At the r2SCAN+rVV10 level, RbAgHgO2 [C2/c] (no spin) shows a mean atomic volume of 20.4 A^3/atom. According to DFT (r2SCAN), KCoPt3O8 [R-3m] has a mean atomic volume of 15.5 A^3/atom.